First-principles data

Compound & Symmetry & Case & Functional & Remark & Surface energy per unit area [J m⁻²] \\
\hline
Li$_6$ScGaN$_4$(211) surface & I2$_1$3, cubic & - & r2SCAN meta-GGA & may be polar & 1.5 \\
AgCuF5 & C2/c & (20-1) surface & r2SCAN meta-GGA & - & 0.6 \\